With PET-MAD-S 1.6 (machine-learned potential), we obtain for rhombohedral ordered Sn<sub>0.0625</sub>Ge<sub>0.1875</sub>Si<sub>0.75</sub> (R3m) (+1.5% equibiaxial strain in (0001), other strain components zero) an energy relative to the unstrained cell of 5.754 meV/atom and a mean in-plane stress, positive in tension of 2.780 GPa. Calculations on trigonal Ga<sub>2</sub>NP (P3m1) ((0001)-plane biaxial strain: -3%) with WC (remark: doubtful: it includes the strain energy of another functional's geometry) yield an energy relative to the unstrained cell of 12.63 meV/atom. Calculations on Ag2AuSn (P3m1) (+1% biaxial strain in the (0001) plane) with vdW-DF-cx yield a mean Fermi velocity of 11.09 10⁵ m/s, an energy relative to the unstrained cell of 1.538 meV/atom and a mean in-plane stress, positive in tension of 1.047 GPa. Calculations on hexagonal Cu<sub>4</sub>Ga<sub>2</sub>O<sub>7</sub> (P6<sub>3</sub>/mmc) with PET-OMat-S (machine-learned potential) yield a volume of 11.3 Å³ per atom.